gamma-MoC(112̄0) surface in P6̄m2 (t_film = 7.3 Å) was studied in DFT-PBE, where its density of states within about 0.2 eV of the Fermi energy equals 0.467 states/eV per atom.

Within PET-OMat-S (machine-learned potential), intermetallic Ta₃Pb in Pm3̄n is found to have a formation energy from the elements of 0.29 eV atom⁻¹.

HfSnC2 in Cm was studied in DFT-PBEsol (remark: doubtful), where its directionally averaged hole effective mass (harmonic mean) equals 3.102 m0.

Within DFT (LDA), the point defect B_C (site 2 of 2) in C in R3̄m (1 of 64 replaced) (remark: doubtful: it includes the strain energy of another functional's geometry) is found to have a substitution energy E_sub of 1.20 eV.

The point defect Mo_V[0] in MoVS₂Se₂ in P6̄m2 (24-site supercell, all Δμ = 0 relative to the elemental phases) was studied in DFT (LDA) (remark: doubtful: it includes the strain energy of another functional's geometry), where its defect formation enthalpy ΔHf equals 0.10 eV.

Within AM05, the point defect Pbᵢ[0] in lead hafnium titanium oxide (Pb₂HfTiO₆) in Pmm2 (30-atom host supercell) is found to have a calculated maximum gap around the Fermi energy of 1.104 eV and a calculated HOMO-LUMO gap of 0.064 eV.

CsRbMg₂Br₃I₃ in P6̄m2 was studied in DFT (r2SCAN) (remark: doubtful: it includes the strain energy of another functional's geometry), where its formation energy from the elements equals -1.78 eV atom⁻¹.

The point defect V_Co[0] in intermetallic Co₂NiAl₃ in P3̄m1 (36-site supercell, all Δμ = 0 relative to the elemental phases) was studied in DFT-PBE, where its defect formation enthalpy ΔHf equals 0.84 eV.

The point defect Bi_Sn in silver lead tin selenide (Ag₂PbSnSe₄) in I4̄ (1 of 4 replaced) was studied in DFT-PBEsol, where its lattice parameter a equals 6.084 Å, its c lattice constant equals 12.79 Å, its ⟨d⟩ from the doped site to its 4 NNs equals 2.813 Å and its atomic volume change ΔΩ/Ω0 equals 0.182 %.

The (010) surface of niobium selenide (Nb₂Se₃) in P2₁/m (t_film = 5.2 Å) was studied in r2SCAN+D3(BJ)-ATM, where its IP equals 4.84 eV.

The point defect Cu_Mg in magnesium zinc oxide (MgZnO₂) in P4̄m2 (1 of 8 replaced) was studied in DFT (LDA), where its substitution energy E_sub equals 5.25 eV.

cobalt nickel germanide (CoNiGe₂) in Pmc2₁ was studied in DFT-PBE, where its V/N equals 13.5 Å^3/atom.

beta-Mn₂V₂O₇(110) surface in C2/m (t_film = 15.3 Å) was studied in DFT-PBE, where its net magnetic moment μ equals 0.91 μB/atom.

NiBi2SnO6 in R3 was studied in DFT-PBEsol, where its lattice parameter a equals 5.673 Å and its c lattice constant equals 13.95 Å.

Within DFT-PBEsol, Zn₃CdGe₂Si₂O₁₂ in P1 is found to have an average electron effective mass of 0.26 m0.

Within DFT-PBE, the point defect Zr_W in tungsten molybdenum nitride (WMoN₂) in P6₃/mmc (1 of 8 replaced) is found to have a lattice parameter a of 2.869 Å, a c lattice constant of 11.56 Å, a ⟨d⟩ from the doped site to its 6 NNs of 2.271 Å and an atomic volume change ΔΩ/Ω0 of 1.024 %.